ωB97M-V without VV10//ωB97X-D3(BJ) predicts that gaseous VCl3(NEt2) (name: trichloro(diethylamido)vanadium) (remark: not checked against measurements) has a static isotropic electronic polarizability α$_{iso}$ of 21.1 Å^3.